DFT results

[r2SCAN meta-GGA] Th2N2Se in P-3m1, (01-12) surface: surface energy = 1.02 J/m2